bare (111)-oriented iridium surface, C atom (bonded to 2 H, N and C; one of 4 alike) of intact adsorbed Hf(NEtMe)4, surface coverage 0.63 nm⁻² / r2SCAN+rVV10 / length of the shortest carbon–hydrogen bond 1.09 Å / largest bond length d(C–H) 1.10 Å / C–N bond length 1.46 Å / carbon–carbon bond length 1.53 Å / vertical distance above the highest heavy atom of the adsorbate-free surface 5.2 Å